Calculated properties

r2SCAN ΔSCF on r2SCAN+rVV10 geometries run on hydroxylated wurtzite ZnO(0001), with 5.6 bridging OH per nm², surface Zn atom (bonded to 3 O, and to N of the adsorbate; 1.1 Å below the adsorbate-free surface's top heavy atom) beside the adsorbed product of the step O-In(NMe2)2* + H2O → O-In(NMe2)(OH)* + HNMe2 (earlier: In(NMe2)3 monomer binds at O-H and loses NMe2 as HNMe2), coverage 0.92 per nm² (remark: its lab check passed, but had no case like this; the slab has an unscreened polarization field; the product may have lower forms) finished: final-state term of ΔEB(Zn 2p3/2) relative to the substrate peak = -0.01 eV